Task: estimate the PBEsol result for hexagonal AlCoPt (space group P6̄2m, no. 189).
Answer: Poisson's ratio (Hill average) 0.391, longitudinal speed of sound in a polycrystal 4.569 km/s, transverse speed of sound in a polycrystal 1.930 km/s and elastic Debye temperature 275.5 K

Task: estimate the r2SCAN result for VWGe4 (space group C2/m) (-2.4% biaxial strain in the (100) plane).
Answer: volume 14.2 Å³/atom

Task: estimate the PBEsol+D3(BJ) result for Au2AgSb (space group P4/mmm) (remark: doubtful).
Answer: density of states within about 0.2 eV of the Fermi level 0.373 states/eV per atom

Task: estimate the TASK result for rhombohedral PAt₃ (space group R3̄, no. 148).
Answer: hole mass (harmonic mean over directions) 0.822 m_e

Q: What does PBEsol give for BaHfSe3 (space group P63/mmc) (on the lattice of BaTiSe3) (remark: doubtful)?
A: The density of states within about 0.2 eV of the Fermi level is 0.276 states/eV per atom.

Q: What does TPSS give for CdSb2 (space group I4122)?
A: The volume is 32.0 Å³/atom.

Task: estimate the r2SCAN+rVV10+SOC result for MgHg2ZnTe4 (space group P-4m2) (+1% uniaxial strain along [001], other dimensions held).
Answer: mean electron mass 0.05 m_e

Task: estimate the HSE06 result for cubic Cu₂Ge (space group Fm3̄m, no. 225).
Answer: volume 15.3 Å³/atom

Task: estimate the RPA@r2SCAN result for tetragonal CuPdV₂ (space group P4/mmm, no. 123).
Answer: energy of formation -0.07 eV/atom

Q: What does r2SCAN give for MoRu6Co3 (space group P3m1) (+1% biaxial strain in the (10-10) plane)?
A: The lattice constant c is 21.13 Å, the density is 11.04 g/cm³, the mean distance to the nearest neighbour is 2.580 Å, the shortest distance from Ru to its first shell of neighbours is 2.574 Å, the longest distance from Ru to its first shell of neighbours is 2.712 Å and the strain normal to the (10-10) plane is -0.756 %.

Task: estimate the PET-MAD-S 1.6 (machine-learned potential) result for rhombohedral Pb₂Au₂Mg₂Sr (space group R3̄m, no. 166).
Answer: energy of formation -0.48 eV/atom

Task: estimate the WC result for monoclinic GaMgSiN₃ (space group Cc, no. 9) (under biaxial strain of +2% in the (001) plane).
Answer: computed band gap 3.25 eV